DFT results

When the (110) GaAlSb2 surface [I-42d] (film thickness 17.4 Å) is calculated with LDA, the calculated energy band gap is 0.61 eV.
We ran r2SCAN on Va_{Zn}^{0} (site 2 of 3) in Ba4PdZn3 [Pmm2] (pure-element reservoirs, 32-atom supercell) and found that its formation energy is 0.66 eV.
We ran PBEsol on the (110) TiRuFeGe surface [F-43m] (film thickness 4.2 Å) (remark: doubtful) and found that its E_surf is 2.32 J/m^2.
We ran r2SCAN on Ti_{Te} in gamma-TeO2 (1 in every 8 substituted) (remark: doubtful) and found that its substitution energy E_sub is -5.72 eV.